| compound | symmetry | case | method | remark | result |
|---|---|---|---|---|---|
| α-AlF3(01-12) at its fivefold site | - | reaction Al* + F* + H2O(g) → Al(OH)* + HF(g) at a top Al atom (originally bonded to 5 F), 1.92 nm² cell | HSE06-D3(BJ)//r2SCAN+rVV10 | not checked against measurements | energy of reaction for ligand uptake 0.06 eV |
| rhombohedral lanthanum aluminum oxide | R$\bar{3}$c | Ar interstitial (Ar$_{i}$), in the most stable geometry along its diffusion pathway | GGA-PBEsol | rough, as the host's stress is far from linear; a rival form or path lies close; not checked against measurements | defect relaxation volume for q = 0 27.5 Å^3 |
| ZnS(110) (B3 structure) with a partially dissociated H$_{2}$S layer (1:1 with surface Zn, one-third present as SH + H) | - | band of the scissor of SH2 bonded to Zn (3 modes per cell) at the reacting site before the step S-H* + HfCl4 → S-HfCl3* + HCl, cell area 1.2 nm² | rev-vdW-DF2 | - | intensity-weighted average harmonic wavenumber 1126 cm⁻¹ |
| the reaction SiIOCH(CH3)2* → CH3CH(CH3)O* + SiI* on Si/Ti-terminated Ti5Si3(0001) | - | - | r2SCAN+rVV10//rev-vdW-DF2 | not checked against measurements; run without spin, with rev-vdW-DF2's change with spin added; the program warned about an electronic state | reaction energy with each species adsorbed separately -0.77 eV |
| reaction Ru(acac)2(CO)* → Ru(acac)(CO)* + acac* on Al/Ru-terminated RuAl(110) | - | acac: acetylacetonate | harmonic transition-state theory on r2SCAN+rVV10//rev-vdW-DF2 | the same calculation in rev-vdW-DF2 missed its lab check on barriers; the slab's lower magnetic state isn't used | log10(k$_{f}$/s⁻¹) at 200 °C 9.2; log10(k$_{f}$/s⁻¹) at 300 °C 9.9; log10(k$_{f}$/s⁻¹) at 400 °C 10.3; 300 °C reverse rate constant per site at unit coverages, log10(k/s⁻¹) 6.1 |
| nickel monosilicide | Pnma | freestanding 1.28 nm thick membrane with (100) surface orientation, made, 20 atomic layers thick, terminated on each side by Si 0.87 Å above the next Ni plane before relaxation, ordered top-side H adsorption at 5.4×10¹⁴ atoms/cm² | RPBE on rescaled r2SCAN geometries | - | density of states at the Fermi energy per conductor atom 0.296 states/(eV atom) |
| amorphous In-Ga-Zn oxide (In:Ga:Zn = 5:1:6) | - | O atom (neighbours Ga at 1.85 Å (which has 4 O), Zn at 1.97 Å (4 O), Zn at 2.10 Å (4 O), In at 2.24 Å (6 O); 3.59 Å from the defect) at an O vacancy (charge 0; the missing O was bonded to 2 In and 2 Zn; nearest metals In at 1.8 Å, In at 1.9 Å, Zn at 2.0 Å, Zn at 2.6 Å and Ga at 3.7 Å), 1 eV broadening, energy scale calibrated to ZnO's measured peak | LAK with a full core hole on r2SCAN geometries | not checked against measurements; a learned potential made the glass | X-ray absorption cross-section σ at O K-edge peak 1 of 2 1.00 Mb; σ$_{abs}$ at O K-edge peak 2 of 2 0.98 Mb |
| dissociation of Si$_{2}$H$_{6}$* into SiH$_{3}$SiH$_{2}$* and H* on the Si-terminated C54 TiSi$_{2}$(111) surface precovered with 15.4 F atoms/nm² | - | surface cell area 1.36 nm² | r2SCAN+rVV10//rev-vdW-DF2 | the same calculation in rev-vdW-DF2 missed its lab check on clean surfaces' barriers; the layer has a lower arrangement that the search missed; the surface itself rearranges; counts from the reactant's rearranged layer; the top may be too high, as its layer is in a higher form than the reactant's; may include a further rebuilding of the surface; it binds differently on the clean surface | ΔE$_{a}$,app (covered − clean), with gas-phase reference states 1.73 eV |
| OH-terminated amorphous SiO$_{2}$ (4.1 OH nm⁻²) | - | band of the C-H stretch of CH3 bonded to C (one mode per cell) at the reacting site before the step (O)2Hf(NEtMe)2* + H2O → (O)2Hf(NEtMe)(OH)* + HNEtMe (earlier: Hf(NEtMe)4 binds at O-H and loses NEtMe as HNEtMe, then the grafted group loses NEtMe as HNEtMe to another O-H), cell area 1.5 nm² | GGA-PBEsol | such values missed their lab check in r2SCAN+rVV10; one small patch, and a learned potential made the glass | harmonic wavenumber 2999 cm⁻¹ |
| amorphous oxide of In and Zn in the atomic ratio 5:1 | - | In atom (with a share of the trapped electrons; neighbours O at 2.02, 2.16 and 2.29 Å; nearest metal In at 2.89 Å; 2.79 Å from the defect) at interstitial H (charge -1; as a hydroxyl; nearest metals Zn at 2.6 Å, In at 2.6 Å, In at 2.7 Å, In at 2.8 Å and In at 2.8 Å) | HSE06 on r2SCAN geometries | such values missed their lab check, which had only other elements; a learned potential made the glass; it may ionize in a larger cell; metals trap two of the electrons, and in HSE06 such forms are almost never as stable as charge +1; includes a lasting rearrangement of the glass | C_Q (e²qQ/h) of ¹¹⁵In -447 MHz; EFG tensor asymmetry 0.74 |
| reaction Al(CH3CH(CH2)CH3)3* → Al(CH3CH(CH2)CH3)2* + CH3CH(CH2)CH3* on Al/Ni-terminated NiAl(110) precovered with 1.8 dmap per nm² | - | 1.64 nm² cell, dmap: 1-dimethylamino-2-propoxide | harmonic transition-state theory on rev-vdW-DF2 | this method missed its lab check on clean surfaces' barriers; the layer rearranges into a higher form than its reference, and a lower one may exist; the search may have missed a lower arrangement of the layer; any barrier to entering the layer is left out; may be too fast, as any rise to the separated fragments isn't counted | log10(s$_{r}$) at 300 °C, with s$_{r}$ the reactive sticking coefficient without blocking by the layer -8.3 |
| a Ga dangling bond (backed by three N) near the interface of SiO2 on the polar faces of GaN | - | 0.7 Å into the GaN from interface 1, the Ga face, (0001), of GaN against SiO2, total charge 0, reaction: among the atoms of Ga-F + H2O, a step that breaks Ga-O, Ga-F and O-H and forms Ga-O, Ga-O and F-H | HSE | one path at one site in one model; an end point may not be fully relaxed; may include a change elsewhere in the stack; not checked against measurements | IS energy vs. isolated neutral passivated site + H$_{2}$O(g) -1.32 eV; final-state energy relative to the isolated neutral passivated site and gas-phase H$_{2}$O 0.08 eV |
| zincblende Si$_{0.5}$Ge$_{0.5}$ | - | Ni atom occupying a Si lattice site (Ni$_{Si}$), an ordered alloy, charge -1, spin 1/2, about Cs symmetry, nucleus: Ge with 1 Ni at 2.35 Å and 3 Si at 2.39 to 2.44 Å, 2.35 Å from the atom with the most spin, mean of 2 alike | PBEsol on HSE06 geometries | not the lowest state that a search found; not HSE06's ground state; the isotropic part lacks core polarization | a$_{iso}$(⁷³Ge) -44.0 MHz; ⁷³Ge axial hyperfine parameter b (defined by A∥ = a + 2b) -4.27 MHz |
| reaction Pt(CH3)2(cod)(g) + 1/2 CH3OH(g) → Pt(s) + 5 C2H2(g) + 1/2 CO(g) + 5 H2(g) | - | cod: 1,5-cyclooctadiene | optB88-vdW//rev-vdW-DF2 | this method missed its lab check, putting depositions too far uphill | E$_{elec}$(products) − E$_{elec}$(reactants) 13.02 eV; reaction free energy at 200 °C with each gas at 1 bar 5.19 eV; reaction free energy at 300 °C with each gas at 1 bar 3.87 eV; reaction free energy at 400 °C with each gas at 1 bar 2.52 eV |
| H$_{3}$PO$_{4}$ attack on a Zr(OH)$_{2}$F-OZr(OH)$_{3}$ cluster representing ZrO$_{2}$ with Zr–O bond rupture in aqueous medium | - | pathway with the entering group first bound to the metal, at 1 M etchant with 3 more explicit waters | LC-ωPBE-D3(BJ)/SMD//B3LYP-D4 | this method missed its lab check; the change with temperature is unreliable; the metal has fewer neighbors than in many solids, so may react far more easily than its film; the metal may hold too few waters; ωB97M-V's barriers on metals are below measured ones; forms with a further bridge, which can be much lower, were left out | log10 of the Eyring rate constant per bond (s⁻¹) at 80 °C and 1 M etchant 5.7; log10 of the Eyring rate constant per bond (s⁻¹) at 160 °C and 1 M etchant 7.0 |
| wurtzite aluminum nitride | - | pair made of a N vacancy and a Ge atom occupying an Al lattice site (V$_{N}$–Ge$_{Al}$), total magnetic moment 0 μB for q = 0 and 1 μB for q = -1, metastable configuration at q = 0 | r²SCAN | one charge is never the lowest (negative U); such energies were too low in their lab check | classical (Franck-Condon) emission energy for radiative electron capture at charge 0 0.07 eV; vertical optical transition energy for electron ionization at q = -1 1.61 eV; vertical transition energy for radiative hole capture, initial charge state -1 3.29 eV; vertical photoionization energy for hole emission from charge state 0 4.83 eV |
| rutile TiO$_{2}$ codoped with 1 Dy_Ti and 1 F_O per 16 f.u. | - | lowest in energy of the arrangements tried, relaxed to σ$_{ij}$ = 0, Cm space group, indexed on the ideal rutile cell with a ≤ b | r2SCAN+rVV10 | this method missed its lab check; the rutile cell can't hold a distortion that may lower it; the cell is polar, so this may be a frozen ferroelectric's response; undoped rutile TiO2 comes out much too soft | frequency of the soft mode polarized along a 71 cm⁻¹; polar soft-mode frequency ω$_{SM}$ along b 71 cm⁻¹; soft phonon frequency for polarization along c 60 cm⁻¹; relative contribution of the soft mode to the lattice dielectric constant along a 0.41; b-axis soft-mode contribution normalized to the b-axis ionic dielectric constant 0.42; soft-mode fraction of the ionic dielectric constant along c 0.49 |
| free-standing (112) slab of tetragonal (P42/nmc) ZrO$_{2}$ with 8 cation layers | - | indices for (a, b, c) = (3.6, 3.6, 5.2) Å, substitutional NH on O sites, 1 per 37 Å² on each side | HSE06 on r2SCAN+rVV10 geometries | not checked against measurements; the bare film is only metastable | reaction energy relative to the bare film per O replaced by NH, with NH$_{3}$ consumed and H$_{2}$O released (negative if favorable) 0.872 eV |
| CH$_{3}$OH* → CH$_{2}$OH* + H* on acac-precovered Rh(111) (1.9 acac/nm²) | - | 1.57 nm² cell, acac: acetylacetonate | r2SCAN+rVV10//rev-vdW-DF2 | not checked against measurements; the slab's lower magnetic state isn't used | reaction energy with each species adsorbed separately 0.13 eV |
| clean (110) surface of tantalum | - | Ta atom (in Cl4Ta; bonded to 4 Cl, and to Ta of the surface) of the adsorbed product of the step TaCl5 → TaCl4* + Cl*, surface concentration Γ = 0.81 nm⁻² | r2SCAN on r2SCAN+rVV10 geometries | the product may have lower forms | Bader effective charge of tantalum in the ground state 1.23 e; Bader charge on core-ionised Ta, counting the hole's positive charge 0.74 e; Bader electrons gained by the adsorbate upon core-hole creation (overestimates the charge transfer) 1.33 |
| polar orthorhombic (Pca21) HfO2 with Y on 12.5% of the cation sites and Mo on 6.25% of the cation sites | - | stress-free, one quasi-random Hf26Y4Mo2O64 cell, single domain, axis 1 the long one and 3 along the polarization as counted from fluorite | GGA-PBEsol | not checked against measurements | piezoelectric stress coefficient e$_{33}$ -1.59 C/m²; piezoelectric stress coefficient e$_{31}$ -2.04 C/m²; piezoelectric stress coefficient e$_{32}$ -1.58 C/m²; piezoelectric stress coefficient e$_{15}$ -0.31 C/m²; piezoelectric stress coefficient e$_{24}$ 0.66 C/m² |
| diamond cubic Si | Fd-3m | N on Si's site next to S on Si's site, charge 0, spin 1/2, about C3v symmetry, nucleus: Si with 4 Si at 2.35 to 2.36 Å, 3.84 Å from the atom with the most spin, mean of 3 alike | DD-PBE0 on HSE06 geometries | the cell is far too small for this state; sensitive to the k-mesh; the isotropic part lacks core polarization | ²⁹Si isotropic hyperfine coupling constant -11.8 MHz; b(²⁹Si) (A∥ = a + 2b) -0.45 MHz |
| hydroxylated anatase TiO$_{2}$(001) with 4.7×10¹⁴ cm⁻² terminal OH groups | - | reaction O-Ti(OiPr)3* → O-Ti(OH)(OiPr)2* + MeCH=CH2 (alkene elimination; following O-H* + Ti(OiPr)4 → O-Ti(OiPr)3* + iPrOH; the grafted Ti is bonded to one O and one OH of the surface), 1.28 nm² surface cell | ωB97M-V//r2SCAN+rVV10 | not checked against measurements | reaction energy including product desorption 1.14 eV; reaction energy to separated products at the most favourable site found 0.80 eV; reaction energy ΔE before by-product desorption, products adsorbed 0.54 eV; E$_{des}$ (product) 0.60 eV |
| niobium(IV) carbide | Fm$\bar{3}$m | chlorine trapped by the niobium vacancy, V_Nb-trapped Cl, 5 Nb/9 C coordination, host C relaxed away from lattice sites, V_Nb formation counted, referenced to Cl$_{2}$(g) and pure Nb | PBEsol on rescaled r2SCAN geometries | not checked against measurements; the defect's cell may have distorted, which slightly raises its energy | dissolution energy neglecting zero-point vibrations 6.21 eV; zero-point-corrected dissolution energy (zero-point term from r²SCAN) 6.25 eV |
| gas-phase oxidative addition of CH$_{3}$OH to RhH(CO)$_{3}$ to form RhH$_{2}$(CH$_{3}$O)(CO)$_{3}$ | - | - | r2SCAN-D4//ωB97X-D3(BJ) | the same calculation in ωB97M-V missed its lab check on activation energies | H(TS) − H(separated reactants) at 298 K on the singlet (S = 0) surface 124.5 kJ mol⁻¹ |
| theta-Al2O3 | C2/m | F on O's site next to N on O's site, charge +1, spin 1/2, on the O site with 3 Al at a mean 1.83 Å and the O site with 3 Al at a mean 1.79 Å, about C1 symmetry, nucleus: F with 2 Al at 1.80 to 2.09 Å, part of the defect, 2.79 Å from the atom with the most spin | PBEsol on HSE06 geometries | in a test radical the isotropic part was over 25% off the all-electron value | a$_{iso}$(¹⁹F) 3.73 MHz; axial component b of the fluorine-19 hyperfine interaction (A∥ = a$_{iso}$ + 2b) 7.84 MHz |
| niobium diboride | P6/mmm | Sn atom occupying a Nb lattice site (Sn$_{Nb}$) | r²SCAN | - | net Bader charge of tin 1.31 e; μ(Sn) 0 μB; relaxation volume 5.3 Å^3; d$_{min}$(Sn-B) 2.49 angstrom; d$_{min}$(Sn-Nb) 3.11 angstrom |
| CH3 adsorbed on Al/Rh-terminated RhAl(110) precovered with 3.0 CH2CHCH2 per nm² | - | 1.01 nm² cell | RPBE//rev-vdW-DF2 | the same calculation in rev-vdW-DF2 missed its lab check on clean surfaces | E$_{ad}$ (negative = bound) -1.31 eV; change in E$_{ads}$ with respect to the pristine surface (positive = less strongly bound) 0.04 eV |
| sinoite (disilicon dinitride oxide) | - | Mn atom occupying a Si lattice site (Mn$_{Si}$), charge -1, spin 2, about C1 symmetry, nucleus: Si with 1 O at 1.63 Å and 3 N at 1.68 to 1.73 Å, 2.96 Å from the atom with the most spin | PBEsol on HSE06 geometries | the isotropic part lacks core polarization | ²⁹Si isotropic hyperfine coupling constant -5.99 MHz; b(²⁹Si) (A∥ = a + 2b) -0.63 MHz |
| the transition state of the gas-phase protolysis Zn(C2H5)2 + (CH3)3CNH2 → Zn((CH3)3CNH)(C2H5) + C2H6 | - | singlet path | ωB97X-D3(BJ) | - | abs(ν$_{imag}$) 1612 cm⁻¹; Zn–H bond length (additional bond between the reactants) 1.87 angstrom; Mayer bond order (MBO) of the additional Zn–H bond linking the reactants 0.14; Hirshfeld partial charge summed over the first reactant's atoms 0.03 e |
| antiferrodistortive strontium titanium oxide | - | Os atom occupying a Ti lattice site (Os$_{Ti}$), charge 0, spin 1, about C1 symmetry, nucleus: O with 1 Ti at 1.93 Å, 1 Os at 1.99 Å and 3 Sr at 2.67 to 2.81 Å, 1.99 Å from the atom with the most spin | r2SCAN on HSE06 geometries | some of the distortion may be the host's own | eQV_zz/h at the ¹⁷O nucleus -3.77 MHz; net spin within the atom's Voronoi cell 0.060 electrons |
| reaction Al(EtCp)Cl2* → AlCl2* + (EtCp)* on Al-terminated Ni2Al3(10-11) | - | - | RPBE//rev-vdW-DF2 | this method puts whole depositions too far uphill | reaction energy with each species adsorbed separately -0.26 eV |